DFT results

AgInS2 (space group R3m) / r²SCAN / density of electronic states g(E) within roughly 0.2 eV on either side of the Fermi level: 0.149 states/eV per atom
AlCu (space group P6/mmm, no. 191), lattice parameters set to NiAl values / LDA / density of electronic states g(E) within roughly 0.2 eV on either side of the Fermi level: 0.271 states/eV per atom